DFT results

DFT (PBE) gives LuTaO4 (lutetium tantalum oxide) in No. 31 a me* of 1.02 m_e. DFT (PBEsol) gives YScInN3 (yttrium scandium indium nitride) in No. 156 (+4.5% shear, axes [11-20] and [1-100]) a me* of 0.45 m_e.